a vacant O site with 2 additional F near the a-SiO2/a-InGaZnO4 interface (model #2) (1.3 Å into the a-InGaZnO4 from interface 2) was studied in HISS (remark: one site in one model; shallow levels aren't counted), where its stable charge across the gap of amorphous InGaZnO4 equals 0.00 e.